## orthorhombic Ta1 Ti1 W2 (#44), (010) face, 4.5 Å film
DFT (PBEsol) results
vacuum work function: 4.60 eV

## monoclinic S1 Sc2 Te5 (#8)
PET-OMAD-S (machine-learned potential) results
remark: doubtful: it includes the strain energy of another functional's geometry
mixing enthalpy with respect to Cmcm ScTe₃ and Cmcm ScS₃: 35.99 meV atom⁻¹

## rhombohedral Cs2 Cu1 Rb3 Sb2 (#160)
DFT (r2SCAN) results
electron band mass: 0.22 mₑ

## Sn2Mo2S7Te (Cm), N substituting for S (site 4 of 5), 1 in 28
r²SCAN+SOC results
N(E) within ~0.4 eV of E_F: 0.365 states/eV per atom

## tetragonal Ca2 Ge4 Nb1 Pt3 (#115)
HLE17 results
N(E) within ~0.4 eV of E_F: 0.490 states/eV per atom

## Bi2Si3O9 (P63/m), Ru substituting for Si, 1 in 6
hybrid DFT (HSE06) results
calculated maximum gap around the Fermi energy: 2.972 eV
calculated HOMO-LUMO energy gap ΔE_HL: 2.972 eV

## rhombohedral In2 Se1 Te1 (#166)
DFT (PBEsol) results
N(E) within ~0.2 eV of E_F: 0.470 states/eV per atom
Fermi-surface average of v_F: 8.263 10⁵ m/s

## cubic cobalt aluminide (#198), (001) face, 9.1 Å film
DFT-LDA results
vacuum work function: 4.73 eV

## orthorhombic Cd3 Mg3 O8 Zn2 (#38), neutral Mg vacancy (V_Mg) (site 2 of 3), 32-atom cell
LC-ωPBE results
remark: doubtful: the run may have ended in a false, metastable or unconverged electronic or spin state
calculated maximum gap around the Fermi energy: 1.763 eV
calculated HOMO-LUMO energy gap ΔE_HL: 0.000 eV
maximum local spin moment: 0.781 μB

## RuPdAs (F-43m), P substituting for As, 1 in 16
PET-MAD-S 1.6 (machine-learned potential) results
ΔE_sub: -0.83 eV

## rock-salt zinc(II) oxide (#225), Zr substitutional on Zn (Zr_Zn), 1 in 27
hybrid DFT (HSE06) results
remark: doubtful: it includes the strain energy of another functional's geometry
ΔE_sub: -1.62 eV

## double perovskite Ca₂NiWO₆
DFT (r2SCAN) results
ΔE_f: -2.63 eV/atom